Relaxed structures from a DFT study of an adlayer of atomic Cl on Al-terminated NiAl(100)

They can include metastable forms and reference structures, such as a clean host or a free molecule. Learned potentials proposed many of the starting structures, and made any amorphous part.

A slab (Al48ClNi36), relaxed in rev-vdW-DF2 with the first 48 atoms held:
85
Lattice="10.3862 0 0 -3.9947 9.5872 0 0 0 25" pbc="T T F"
Al 1.997 0.4 6
Al 5.992 1.198 6
Al -0.399 1.997 6
Al 3.595 2.796 6
Al 7.59 3.595 6
Al 1.198 4.394 6
Al 5.193 5.193 6
Al -1.198 5.992 6
Al 2.796 6.791 6
Al 6.791 7.59 6
Al 0.399 8.389 6
Al 4.394 9.188 6
Ni 0 0 7.44
Ni 3.995 0.799 7.44
Ni 7.989 1.598 7.44
Ni 1.598 2.397 7.44
Ni 5.593 3.196 7.44
Ni -0.799 3.995 7.44
Ni 3.196 4.794 7.44
Ni 7.19 5.593 7.44
Ni 0.799 6.392 7.44
Ni 4.794 7.19 7.44
Ni -1.598 7.989 7.44
Ni 2.397 8.788 7.44
Al 1.997 0.4 8.881
Al 5.992 1.198 8.881
Al -0.399 1.997 8.881
Al 3.595 2.796 8.881
Al 7.59 3.595 8.881
Al 1.198 4.394 8.881
Al 5.193 5.193 8.881
Al -1.198 5.992 8.881
Al 2.796 6.791 8.881
Al 6.791 7.59 8.881
Al 0.399 8.389 8.881
Al 4.394 9.188 8.881
Ni 0 0 10.321
Ni 3.995 0.799 10.321
Ni 7.989 1.598 10.321
Ni 1.598 2.397 10.321
Ni 5.593 3.196 10.321
Ni -0.799 3.995 10.321
Ni 3.196 4.794 10.321
Ni 7.19 5.593 10.321
Ni 0.799 6.392 10.321
Ni 4.794 7.19 10.321
Ni -1.598 7.989 10.321
Ni 2.397 8.788 10.321
Al 1.998 0.399 11.784
Al 6.009 1.207 11.777
Al -0.399 1.997 11.78
Al 3.578 2.787 11.777
Al 7.589 3.596 11.784
Al 1.191 4.382 11.772
Al 5.198 5.19 11.763
Al -1.2 5.973 11.777
Al 2.796 6.791 11.754
Al 6.792 7.61 11.777
Al 0.395 8.392 11.763
Al 4.402 9.199 11.773
Ni 3.199 4.806 13.22
Ni 0.809 6.398 13.219
Ni 4.783 7.182 13.221
Ni 2.394 8.775 13.219
Ni -0.009 0.054 13.326
Ni 4.038 0.794 13.26
Ni 8.04 1.61 13.323
Ni 1.545 2.385 13.325
Ni 5.55 3.199 13.259
Ni -0.79 3.944 13.323
Ni 7.171 5.63 13.259
Ni -1.577 7.952 13.26
Al 2.046 0.368 14.592
Al 6.024 1.198 14.615
Al 3.564 2.796 14.615
Al 7.542 3.627 14.593
Al 1.225 4.435 14.598
Al 5.175 5.205 14.618
Al -1.186 5.963 14.616
Al 2.796 6.791 14.62
Al 6.779 7.619 14.614
Al 0.42 8.375 14.619
Al 4.366 9.147 14.597
Al -0.401 1.999 14.772
Cl -0.399 1.997 16.951

A slab (Al48Cl3Ni36), relaxed in rev-vdW-DF2 with the first 48 atoms held:
87
Lattice="10.3862 0 0 -3.9947 9.5872 0 0 0 25" pbc="T T F"
Al 1.997 0.4 6
Al 5.992 1.198 6
Al -0.399 1.997 6
Al 3.595 2.796 6
Al 7.59 3.595 6
Al 1.198 4.394 6
Al 5.193 5.193 6
Al -1.198 5.992 6
Al 2.796 6.791 6
Al 6.791 7.59 6
Al 0.399 8.389 6
Al 4.394 9.188 6
Ni 0 0 7.44
Ni 3.995 0.799 7.44
Ni 7.989 1.598 7.44
Ni 1.598 2.397 7.44
Ni 5.593 3.196 7.44
Ni -0.799 3.995 7.44
Ni 3.196 4.794 7.44
Ni 7.19 5.593 7.44
Ni 0.799 6.392 7.44
Ni 4.794 7.19 7.44
Ni -1.598 7.989 7.44
Ni 2.397 8.788 7.44
Al 1.997 0.4 8.881
Al 5.992 1.198 8.881
Al -0.399 1.997 8.881
Al 3.595 2.796 8.881
Al 7.59 3.595 8.881
Al 1.198 4.394 8.881
Al 5.193 5.193 8.881
Al -1.198 5.992 8.881
Al 2.796 6.791 8.881
Al 6.791 7.59 8.881
Al 0.399 8.389 8.881
Al 4.394 9.188 8.881
Ni 0 0 10.321
Ni 3.995 0.799 10.321
Ni 7.989 1.598 10.321
Ni 1.598 2.397 10.321
Ni 5.593 3.196 10.321
Ni -0.799 3.995 10.321
Ni 3.196 4.794 10.321
Ni 7.19 5.593 10.321
Ni 0.799 6.392 10.321
Ni 4.794 7.19 10.321
Ni -1.598 7.989 10.321
Ni 2.397 8.788 10.321
Al 5.988 1.196 11.75
Al 1.217 4.388 11.733
Al 1.993 0.4 11.805
Al -0.366 1.974 11.767
Al 3.606 2.781 11.761
Al 7.596 3.613 11.756
Al 5.206 5.207 11.773
Al -1.244 6.003 11.757
Al 2.814 6.794 11.756
Al 6.769 7.59 11.803
Al 0.359 8.416 11.765
Al 4.407 9.162 11.773
Ni 0.761 6.396 13.101
Ni 8.012 1.572 13.169
Ni 5.601 3.197 13.236
Ni -0.738 3.997 13.168
Ni 3.229 4.774 13.198
Ni 2.366 8.796 13.198
Ni 1.651 2.454 13.292
Ni -1.688 7.978 13.33
Ni 4.031 0.841 13.371
Ni 7.139 5.625 13.366
Ni 4.793 7.172 13.41
Ni 6.368 9.525 13.38
Al 7.657 3.581 14.536
Al 2.002 0.44 14.609
Al 6.065 1.206 14.602
Al -0.389 2.021 14.569
Al 1.202 4.466 14.572
Al -1.164 5.956 14.566
Al 2.711 6.775 14.56
Al 0.376 8.34 14.569
Al 4.318 9.203 14.635
Al 3.624 2.838 14.659
Al 5.157 5.139 14.661
Al 6.769 7.576 14.811
Cl 7.173 0.418 16.583
Cl 4.409 3.985 16.619
Cl 6.738 7.575 16.989

A slab (Al48Cl3Ni36), relaxed in rev-vdW-DF2 with the first 48 atoms held:
87
Lattice="10.3862 0 0 -3.9947 9.5872 0 0 0 25" pbc="T T F"
Al 1.997 0.4 6
Al 5.992 1.198 6
Al -0.399 1.997 6
Al 3.595 2.796 6
Al 7.59 3.595 6
Al 1.198 4.394 6
Al 5.193 5.193 6
Al -1.198 5.992 6
Al 2.796 6.791 6
Al 6.791 7.59 6
Al 0.399 8.389 6
Al 4.394 9.188 6
Ni 0 0 7.44
Ni 3.995 0.799 7.44
Ni 7.989 1.598 7.44
Ni 1.598 2.397 7.44
Ni 5.593 3.196 7.44
Ni -0.799 3.995 7.44
Ni 3.196 4.794 7.44
Ni 7.19 5.593 7.44
Ni 0.799 6.392 7.44
Ni 4.794 7.19 7.44
Ni -1.598 7.989 7.44
Ni 2.397 8.788 7.44
Al 1.997 0.4 8.881
Al 5.992 1.198 8.881
Al -0.399 1.997 8.881
Al 3.595 2.796 8.881
Al 7.59 3.595 8.881
Al 1.198 4.394 8.881
Al 5.193 5.193 8.881
Al -1.198 5.992 8.881
Al 2.796 6.791 8.881
Al 6.791 7.59 8.881
Al 0.399 8.389 8.881
Al 4.394 9.188 8.881
Ni 0 0 10.321
Ni 3.995 0.799 10.321
Ni 7.989 1.598 10.321
Ni 1.598 2.397 10.321
Ni 5.593 3.196 10.321
Ni -0.799 3.995 10.321
Ni 3.196 4.794 10.321
Ni 7.19 5.593 10.321
Ni 0.799 6.392 10.321
Ni 4.794 7.19 10.321
Ni -1.598 7.989 10.321
Ni 2.397 8.788 10.321
Al 5.971 1.212 11.726
Al 1.219 4.38 11.727
Al 1.994 0.394 11.798
Al -0.388 1.974 11.758
Al 3.595 2.796 11.789
Al 7.579 3.619 11.757
Al 5.197 5.199 11.798
Al -1.227 6.011 11.755
Al 2.822 6.79 11.757
Al 6.791 7.59 11.806
Al 0.373 8.39 11.758
Al 4.422 9.169 11.755
Ni 7.944 1.571 13.147
Ni -0.754 4.022 13.146
Ni 0.792 6.339 13.147
Ni 2.404 8.841 13.146
Ni 4.03 0.8 13.287
Ni 1.585 2.43 13.287
Ni 5.607 3.164 13.28
Ni 3.161 4.794 13.282
Ni 7.192 5.635 13.371
Ni 4.832 7.208 13.371
Ni -1.636 7.969 13.37
Ni 6.387 9.545 13.37
Al -0.46 2.017 14.541
Al 7.65 3.577 14.541
Al 2.756 6.84 14.541
Al 0.44 8.341 14.541
Al 2.026 0.443 14.608
Al 6.02 1.181 14.62
Al 3.597 2.798 14.641
Al 1.171 4.413 14.62
Al 5.163 5.148 14.612
Al -1.139 5.951 14.619
Al 4.333 9.227 14.619
Al 6.791 7.591 14.803
Cl 7.158 0.417 16.577
Cl 0.028 5.17 16.577
Cl 6.79 7.59 16.981

A slab (Al48Cl3Ni36), relaxed in rev-vdW-DF2 with the first 48 atoms held:
87
Lattice="10.3862 0 0 -3.9947 9.5872 0 0 0 25" pbc="T T F"
Al 1.997 0.4 6
Al 5.992 1.198 6
Al -0.399 1.997 6
Al 3.595 2.796 6
Al 7.59 3.595 6
Al 1.198 4.394 6
Al 5.193 5.193 6
Al -1.198 5.992 6
Al 2.796 6.791 6
Al 6.791 7.59 6
Al 0.399 8.389 6
Al 4.394 9.188 6
Ni 0 0 7.44
Ni 3.995 0.799 7.44
Ni 7.989 1.598 7.44
Ni 1.598 2.397 7.44
Ni 5.593 3.196 7.44
Ni -0.799 3.995 7.44
Ni 3.196 4.794 7.44
Ni 7.19 5.593 7.44
Ni 0.799 6.392 7.44
Ni 4.794 7.19 7.44
Ni -1.598 7.989 7.44
Ni 2.397 8.788 7.44
Al 1.997 0.4 8.881
Al 5.992 1.198 8.881
Al -0.399 1.997 8.881
Al 3.595 2.796 8.881
Al 7.59 3.595 8.881
Al 1.198 4.394 8.881
Al 5.193 5.193 8.881
Al -1.198 5.992 8.881
Al 2.796 6.791 8.881
Al 6.791 7.59 8.881
Al 0.399 8.389 8.881
Al 4.394 9.188 8.881
Ni 0 0 10.321
Ni 3.995 0.799 10.321
Ni 7.989 1.598 10.321
Ni 1.598 2.397 10.321
Ni 5.593 3.196 10.321
Ni -0.799 3.995 10.321
Ni 3.196 4.794 10.321
Ni 7.19 5.593 10.321
Ni 0.799 6.392 10.321
Ni 4.794 7.19 10.321
Ni -1.598 7.989 10.321
Ni 2.397 8.788 10.321
Al -0.409 1.982 11.746
Al 1.209 4.409 11.746
Al 1.985 0.391 11.755
Al 6.016 1.181 11.774
Al 3.599 2.811 11.755
Al 7.587 3.581 11.755
Al 5.17 5.21 11.774
Al -1.186 6.001 11.755
Al 2.801 6.797 11.799
Al 6.766 7.605 11.774
Al 0.424 8.374 11.774
Al 4.39 9.182 11.799
Ni 3.996 0.797 13.174
Ni 1.567 2.417 13.176
Ni 5.593 3.196 13.231
Ni -0.768 3.974 13.176
Ni 7.19 5.593 13.176
Ni -1.598 7.989 13.231
Ni 10.355 0.032 13.321
Ni 8.031 1.581 13.32
Ni 3.154 4.811 13.321
Ni 0.832 6.36 13.32
Ni 4.732 7.231 13.385
Ni 2.458 8.747 13.386
Al 2.015 0.419 14.562
Al 5.969 1.208 14.572
Al -0.368 2.045 14.642
Al 3.583 2.772 14.562
Al 7.602 3.618 14.563
Al 1.166 4.347 14.642
Al 5.216 5.184 14.573
Al -1.215 5.973 14.563
Al 6.809 7.572 14.573
Al 0.382 8.406 14.572
Al 2.77 6.751 14.781
Al 4.42 9.227 14.78
Cl 0.398 3.197 16.584
Cl 2.581 6.463 16.929
Cl 4.615 9.513 16.928

A slab (Al48Cl3Ni36), relaxed in rev-vdW-DF2 with the first 48 atoms held:
87
Lattice="10.3862 0 0 -3.9947 9.5872 0 0 0 25" pbc="T T F"
Al 1.997 0.4 6
Al 5.992 1.198 6
Al -0.399 1.997 6
Al 3.595 2.796 6
Al 7.59 3.595 6
Al 1.198 4.394 6
Al 5.193 5.193 6
Al -1.198 5.992 6
Al 2.796 6.791 6
Al 6.791 7.59 6
Al 0.399 8.389 6
Al 4.394 9.188 6
Ni 0 0 7.44
Ni 3.995 0.799 7.44
Ni 7.989 1.598 7.44
Ni 1.598 2.397 7.44
Ni 5.593 3.196 7.44
Ni -0.799 3.995 7.44
Ni 3.196 4.794 7.44
Ni 7.19 5.593 7.44
Ni 0.799 6.392 7.44
Ni 4.794 7.19 7.44
Ni -1.598 7.989 7.44
Ni 2.397 8.788 7.44
Al 1.997 0.4 8.881
Al 5.992 1.198 8.881
Al -0.399 1.997 8.881
Al 3.595 2.796 8.881
Al 7.59 3.595 8.881
Al 1.198 4.394 8.881
Al 5.193 5.193 8.881
Al -1.198 5.992 8.881
Al 2.796 6.791 8.881
Al 6.791 7.59 8.881
Al 0.399 8.389 8.881
Al 4.394 9.188 8.881
Ni 0 0 10.321
Ni 3.995 0.799 10.321
Ni 7.989 1.598 10.321
Ni 1.598 2.397 10.321
Ni 5.593 3.196 10.321
Ni -0.799 3.995 10.321
Ni 3.196 4.794 10.321
Ni 7.19 5.593 10.321
Ni 0.799 6.392 10.321
Ni 4.794 7.19 10.321
Ni -1.598 7.989 10.321
Ni 2.397 8.788 10.321
Al 1.228 4.358 11.746
Al -1.243 6.005 11.746
Al 2.004 0.421 11.792
Al 5.962 1.194 11.76
Al -0.376 2.003 11.76
Al 3.598 2.77 11.79
Al 7.586 3.619 11.76
Al 5.211 5.208 11.792
Al 2.832 6.785 11.759
Al 6.766 7.582 11.79
Al 0.381 8.419 11.758
Al 4.401 9.158 11.76
Ni 7.969 1.568 13.136
Ni 0.786 6.372 13.053
Ni -0.763 4.049 13.167
Ni 3.241 4.761 13.227
Ni -1.645 8.018 13.227
Ni 2.394 8.784 13.199
Ni 10.383 0.001 13.263
Ni 5.595 3.194 13.263
Ni 1.639 2.392 13.396
Ni 7.17 5.628 13.397
Ni 3.982 0.797 13.456
Ni 4.797 7.178 13.456
Al -0.45 2.048 14.543
Al 7.656 3.568 14.543
Al 6.051 1.183 14.612
Al 1.193 4.458 14.572
Al -1.137 6.011 14.572
Al 2.703 6.764 14.565
Al 0.41 8.293 14.565
Al 4.357 9.236 14.612
Al 1.961 0.37 14.691
Al 3.63 2.831 14.694
Al 5.18 5.148 14.692
Al 6.809 7.635 14.694
Cl 7.2 0.411 16.582
Cl 4.412 3.986 16.656
Cl -2.812 8.799 16.656

A slab (Al48Cl5Ni36), relaxed in rev-vdW-DF2 with the first 48 atoms held:
89
Lattice="10.3862 0 0 -3.9947 9.5872 0 0 0 25" pbc="T T F"
Al 1.997 0.4 6
Al 5.992 1.198 6
Al -0.399 1.997 6
Al 3.595 2.796 6
Al 7.59 3.595 6
Al 1.198 4.394 6
Al 5.193 5.193 6
Al -1.198 5.992 6
Al 2.796 6.791 6
Al 6.791 7.59 6
Al 0.399 8.389 6
Al 4.394 9.188 6
Ni 0 0 7.44
Ni 3.995 0.799 7.44
Ni 7.989 1.598 7.44
Ni 1.598 2.397 7.44
Ni 5.593 3.196 7.44
Ni -0.799 3.995 7.44
Ni 3.196 4.794 7.44
Ni 7.19 5.593 7.44
Ni 0.799 6.392 7.44
Ni 4.794 7.19 7.44
Ni -1.598 7.989 7.44
Ni 2.397 8.788 7.44
Al 1.997 0.4 8.881
Al 5.992 1.198 8.881
Al -0.399 1.997 8.881
Al 3.595 2.796 8.881
Al 7.59 3.595 8.881
Al 1.198 4.394 8.881
Al 5.193 5.193 8.881
Al -1.198 5.992 8.881
Al 2.796 6.791 8.881
Al 6.791 7.59 8.881
Al 0.399 8.389 8.881
Al 4.394 9.188 8.881
Ni 0 0 10.321
Ni 3.995 0.799 10.321
Ni 7.989 1.598 10.321
Ni 1.598 2.397 10.321
Ni 5.593 3.196 10.321
Ni -0.799 3.995 10.321
Ni 3.196 4.794 10.321
Ni 7.19 5.593 10.321
Ni 0.799 6.392 10.321
Ni 4.794 7.19 10.321
Ni -1.598 7.989 10.321
Ni 2.397 8.788 10.321
Al 5.988 1.211 11.712
Al 7.596 3.608 11.735
Al 1.219 4.381 11.744
Al -1.233 5.992 11.739
Al 2.81 6.796 11.747
Al 0.369 8.404 11.738
Al 1.982 0.405 11.802
Al -0.358 1.97 11.771
Al 3.582 2.803 11.758
Al 5.195 5.211 11.767
Al 6.775 7.587 11.797
Al 4.424 9.153 11.764
Ni 7.99 1.546 13.117
Ni -0.742 4.011 13.139
Ni 4.015 0.835 13.234
Ni 5.597 3.215 13.202
Ni 3.203 4.787 13.225
Ni 0.745 6.4 13.156
Ni 2.367 8.836 13.161
Ni -1.642 7.964 13.275
Ni 1.647 2.408 13.426
Ni 7.15 5.595 13.352
Ni 4.827 7.177 13.374
Ni 6.418 9.52 13.42
Al 6.045 1.22 14.55
Al 7.653 3.546 14.495
Al 2.741 6.822 14.502
Al -0.442 2.01 14.551
Al 3.66 2.832 14.635
Al 1.175 4.462 14.6
Al -1.18 5.939 14.585
Al 0.397 8.392 14.562
Al 4.323 9.209 14.619
Al 2.07 0.38 14.672
Al 5.158 5.146 14.652
Al 6.793 7.548 14.786
Cl 7.121 0.435 16.543
Cl 4.42 3.978 16.606
Cl -0.027 5.237 16.553
Cl -0.638 9.198 16.571
Cl 6.67 7.389 16.954

A slab (Al48Cl5Ni36), relaxed in rev-vdW-DF2 with the first 48 atoms held:
89
Lattice="10.3862 0 0 -3.9947 9.5872 0 0 0 25" pbc="T T F"
Al 1.997 0.4 6
Al 5.992 1.198 6
Al -0.399 1.997 6
Al 3.595 2.796 6
Al 7.59 3.595 6
Al 1.198 4.394 6
Al 5.193 5.193 6
Al -1.198 5.992 6
Al 2.796 6.791 6
Al 6.791 7.59 6
Al 0.399 8.389 6
Al 4.394 9.188 6
Ni 0 0 7.44
Ni 3.995 0.799 7.44
Ni 7.989 1.598 7.44
Ni 1.598 2.397 7.44
Ni 5.593 3.196 7.44
Ni -0.799 3.995 7.44
Ni 3.196 4.794 7.44
Ni 7.19 5.593 7.44
Ni 0.799 6.392 7.44
Ni 4.794 7.19 7.44
Ni -1.598 7.989 7.44
Ni 2.397 8.788 7.44
Al 1.997 0.4 8.881
Al 5.992 1.198 8.881
Al -0.399 1.997 8.881
Al 3.595 2.796 8.881
Al 7.59 3.595 8.881
Al 1.198 4.394 8.881
Al 5.193 5.193 8.881
Al -1.198 5.992 8.881
Al 2.796 6.791 8.881
Al 6.791 7.59 8.881
Al 0.399 8.389 8.881
Al 4.394 9.188 8.881
Ni 0 0 10.321
Ni 3.995 0.799 10.321
Ni 7.989 1.598 10.321
Ni 1.598 2.397 10.321
Ni 5.593 3.196 10.321
Ni -0.799 3.995 10.321
Ni 3.196 4.794 10.321
Ni 7.19 5.593 10.321
Ni 0.799 6.392 10.321
Ni 4.794 7.19 10.321
Ni -1.598 7.989 10.321
Ni 2.397 8.788 10.321
Al 5.962 1.206 11.725
Al 7.584 3.615 11.736
Al 1.216 4.369 11.725
Al 2.816 6.793 11.736
Al 1.992 0.391 11.82
Al -0.375 1.974 11.755
Al 3.588 2.786 11.764
Al 5.203 5.208 11.775
Al -1.24 6.023 11.755
Al 6.795 7.596 11.816
Al 0.368 8.403 11.755
Al 4.439 9.161 11.755
Ni 7.955 1.556 13.112
Ni -0.767 4.038 13.122
Ni 0.774 6.344 13.112
Ni 2.424 8.834 13.122
Ni 5.579 3.196 13.216
Ni 3.201 4.782 13.217
Ni 3.977 0.829 13.343
Ni 1.632 2.392 13.343
Ni 7.167 5.623 13.366
Ni 4.83 7.18 13.366
Ni -1.652 8.008 13.414
Ni -3.956 9.544 13.414
Al -0.464 2.037 14.508
Al 7.636 3.557 14.493
Al 2.743 6.819 14.494
Al 0.461 8.345 14.508
Al 6.027 1.186 14.581
Al 1.173 4.421 14.581
Al -1.148 5.961 14.614
Al 4.346 9.223 14.614
Al 3.624 2.84 14.663
Al 5.162 5.147 14.654
Al 2.02 0.434 14.786
Al 6.772 7.562 14.82
Cl 7.166 0.416 16.543
Cl 0.024 5.177 16.543
Cl 4.399 4.003 16.599
Cl 2.25 0.78 16.922
Cl 6.601 7.305 16.968

A slab (Al48Cl5Ni36), relaxed in rev-vdW-DF2 with the first 48 atoms held:
89
Lattice="10.3862 0 0 -3.9947 9.5872 0 0 0 25" pbc="T T F"
Al 1.997 0.4 6
Al 5.992 1.198 6
Al -0.399 1.997 6
Al 3.595 2.796 6
Al 7.59 3.595 6
Al 1.198 4.394 6
Al 5.193 5.193 6
Al -1.198 5.992 6
Al 2.796 6.791 6
Al 6.791 7.59 6
Al 0.399 8.389 6
Al 4.394 9.188 6
Ni 0 0 7.44
Ni 3.995 0.799 7.44
Ni 7.989 1.598 7.44
Ni 1.598 2.397 7.44
Ni 5.593 3.196 7.44
Ni -0.799 3.995 7.44
Ni 3.196 4.794 7.44
Ni 7.19 5.593 7.44
Ni 0.799 6.392 7.44
Ni 4.794 7.19 7.44
Ni -1.598 7.989 7.44
Ni 2.397 8.788 7.44
Al 1.997 0.4 8.881
Al 5.992 1.198 8.881
Al -0.399 1.997 8.881
Al 3.595 2.796 8.881
Al 7.59 3.595 8.881
Al 1.198 4.394 8.881
Al 5.193 5.193 8.881
Al -1.198 5.992 8.881
Al 2.796 6.791 8.881
Al 6.791 7.59 8.881
Al 0.399 8.389 8.881
Al 4.394 9.188 8.881
Ni 0 0 10.321
Ni 3.995 0.799 10.321
Ni 7.989 1.598 10.321
Ni 1.598 2.397 10.321
Ni 5.593 3.196 10.321
Ni -0.799 3.995 10.321
Ni 3.196 4.794 10.321
Ni 7.19 5.593 10.321
Ni 0.799 6.392 10.321
Ni 4.794 7.19 10.321
Ni -1.598 7.989 10.321
Ni 2.397 8.788 10.321
Al -0.373 1.984 11.712
Al 7.567 3.635 11.73
Al 1.221 4.375 11.712
Al -1.244 5.998 11.731
Al 2.02 0.391 11.769
Al 5.982 1.2 11.755
Al 3.612 2.778 11.769
Al 5.174 5.22 11.792
Al 2.821 6.788 11.762
Al 6.759 7.597 11.792
Al 0.395 8.397 11.754
Al 4.406 9.166 11.762
Ni 8.025 1.628 13.14
Ni -0.75 3.962 13.102
Ni 0.785 6.347 13.14
Ni 1.629 2.376 13.227
Ni 5.574 3.218 13.24
Ni -1.626 7.999 13.24
Ni 2.411 8.779 13.184
Ni 0.016 0.038 13.274
Ni 3.166 4.765 13.273
Ni 4.043 0.766 13.439
Ni 7.051 5.685 13.364
Ni 4.764 7.21 13.512
Al 7.626 3.634 14.465
Al -1.22 5.944 14.465
Al 2.006 0.39 14.646
Al 6.087 1.223 14.579
Al -0.393 2.06 14.556
Al 3.607 2.792 14.645
Al 1.143 4.364 14.556
Al 2.697 6.777 14.609
Al 0.414 8.291 14.578
Al 4.369 9.285 14.608
Al 5.119 5.141 14.699
Al 6.811 7.678 14.699
Cl 0.364 3.22 16.544
Cl 7.287 0.604 16.561
Cl 4.367 3.949 16.641
Cl 1.447 7.422 16.562
Cl -2.764 8.83 16.642

A slab (Al48Cl5Ni36), relaxed in rev-vdW-DF2 with the first 48 atoms held:
89
Lattice="10.3862 0 0 -3.9947 9.5872 0 0 0 25" pbc="T T F"
Al 1.997 0.4 6
Al 5.992 1.198 6
Al -0.399 1.997 6
Al 3.595 2.796 6
Al 7.59 3.595 6
Al 1.198 4.394 6
Al 5.193 5.193 6
Al -1.198 5.992 6
Al 2.796 6.791 6
Al 6.791 7.59 6
Al 0.399 8.389 6
Al 4.394 9.188 6
Ni 0 0 7.44
Ni 3.995 0.799 7.44
Ni 7.989 1.598 7.44
Ni 1.598 2.397 7.44
Ni 5.593 3.196 7.44
Ni -0.799 3.995 7.44
Ni 3.196 4.794 7.44
Ni 7.19 5.593 7.44
Ni 0.799 6.392 7.44
Ni 4.794 7.19 7.44
Ni -1.598 7.989 7.44
Ni 2.397 8.788 7.44
Al 1.997 0.4 8.881
Al 5.992 1.198 8.881
Al -0.399 1.997 8.881
Al 3.595 2.796 8.881
Al 7.59 3.595 8.881
Al 1.198 4.394 8.881
Al 5.193 5.193 8.881
Al -1.198 5.992 8.881
Al 2.796 6.791 8.881
Al 6.791 7.59 8.881
Al 0.399 8.389 8.881
Al 4.394 9.188 8.881
Ni 0 0 10.321
Ni 3.995 0.799 10.321
Ni 7.989 1.598 10.321
Ni 1.598 2.397 10.321
Ni 5.593 3.196 10.321
Ni -0.799 3.995 10.321
Ni 3.196 4.794 10.321
Ni 7.19 5.593 10.321
Ni 0.799 6.392 10.321
Ni 4.794 7.19 10.321
Ni -1.598 7.989 10.321
Ni 2.397 8.788 10.321
Al 6.013 1.215 11.733
Al 3.559 2.804 11.746
Al 7.59 3.593 11.742
Al 5.189 5.215 11.74
Al 0.38 8.408 11.745
Al 1.999 0.403 11.785
Al -0.35 1.97 11.771
Al 1.195 4.385 11.757
Al -1.22 5.969 11.753
Al 2.802 6.812 11.752
Al 6.785 7.584 11.777
Al 4.406 9.164 11.759
Ni 5.52 3.259 13.14
Ni 4.022 0.85 13.214
Ni 8.101 1.565 13.199
Ni -0.776 3.928 13.208
Ni 3.184 4.806 13.214
Ni 0.762 6.415 13.173
Ni 2.339 8.846 13.238
Ni 7.141 5.596 13.331
Ni 4.84 7.145 13.302
Ni -1.63 7.946 13.256
Ni -3.951 9.547 13.345
Ni 1.61 2.401 13.436
Al 6.055 1.287 14.504
Al 7.565 3.551 14.492
Al 2.77 6.829 14.521
Al 4.355 9.158 14.537
Al 2.082 0.368 14.638
Al 3.63 2.838 14.627
Al 1.174 4.472 14.604
Al 5.148 5.151 14.642
Al -1.188 5.919 14.583
Al 0.38 8.412 14.58
Al -0.396 1.96 14.718
Al 6.795 7.569 14.739
Cl -0.024 5.297 16.545
Cl 4.403 3.995 16.588
Cl -0.662 9.198 16.564
Cl -0.629 1.774 16.874
Cl 6.664 7.335 16.899

A slab (Al48Cl7Ni36), relaxed in rev-vdW-DF2 with the first 48 atoms held:
91
Lattice="10.3862 0 0 -3.9947 9.5872 0 0 0 25" pbc="T T F"
Al 1.997 0.4 6
Al 5.992 1.198 6
Al -0.399 1.997 6
Al 3.595 2.796 6
Al 7.59 3.595 6
Al 1.198 4.394 6
Al 5.193 5.193 6
Al -1.198 5.992 6
Al 2.796 6.791 6
Al 6.791 7.59 6
Al 0.399 8.389 6
Al 4.394 9.188 6
Ni 0 0 7.44
Ni 3.995 0.799 7.44
Ni 7.989 1.598 7.44
Ni 1.598 2.397 7.44
Ni 5.593 3.196 7.44
Ni -0.799 3.995 7.44
Ni 3.196 4.794 7.44
Ni 7.19 5.593 7.44
Ni 0.799 6.392 7.44
Ni 4.794 7.19 7.44
Ni -1.598 7.989 7.44
Ni 2.397 8.788 7.44
Al 1.997 0.4 8.881
Al 5.992 1.198 8.881
Al -0.399 1.997 8.881
Al 3.595 2.796 8.881
Al 7.59 3.595 8.881
Al 1.198 4.394 8.881
Al 5.193 5.193 8.881
Al -1.198 5.992 8.881
Al 2.796 6.791 8.881
Al 6.791 7.59 8.881
Al 0.399 8.389 8.881
Al 4.394 9.188 8.881
Ni 0 0 10.321
Ni 3.995 0.799 10.321
Ni 7.989 1.598 10.321
Ni 1.598 2.397 10.321
Ni 5.593 3.196 10.321
Ni -0.799 3.995 10.321
Ni 3.196 4.794 10.321
Ni 7.19 5.593 10.321
Ni 0.799 6.392 10.321
Ni 4.794 7.19 10.321
Ni -1.598 7.989 10.321
Ni 2.397 8.788 10.321
Al 1.966 0.389 11.722
Al 5.976 1.203 11.73
Al 3.561 2.807 11.732
Al 5.227 5.182 11.732
Al 2.812 6.786 11.73
Al 6.823 7.6 11.722
Al 0.412 8.38 11.717
Al 4.382 9.196 11.717
Al -0.446 2.016 11.756
Al 7.586 3.596 11.769
Al 1.202 4.394 11.769
Al -1.152 5.973 11.756
Ni 2.397 8.788 13.13
Ni 10.309 0.022 13.184
Ni 3.929 0.79 13.159
Ni 1.501 2.36 13.224
Ni 5.529 3.165 13.216
Ni 3.259 4.825 13.216
Ni 7.288 5.629 13.225
Ni 4.859 7.2 13.159
Ni -1.52 7.968 13.184
Ni 7.917 1.596 13.313
Ni -0.799 3.995 13.322
Ni 0.871 6.393 13.314
Al 1.94 0.355 14.527
Al 3.516 2.782 14.542
Al 5.272 5.208 14.542
Al 6.848 7.635 14.527
Al 5.906 1.161 14.562
Al 7.522 3.611 14.609
Al 1.267 4.378 14.609
Al 2.882 6.828 14.563
Al 0.441 8.426 14.55
Al 4.353 9.151 14.55
Al -0.47 1.989 14.672
Al -1.128 6.001 14.672
Cl 4.987 0.077 16.509
Cl 2.5 3.584 16.532
Cl 6.288 4.404 16.532
Cl 3.802 7.914 16.509
Cl -2.796 8.789 16.475
Cl -0.795 2.047 16.824
Cl -0.805 5.942 16.825
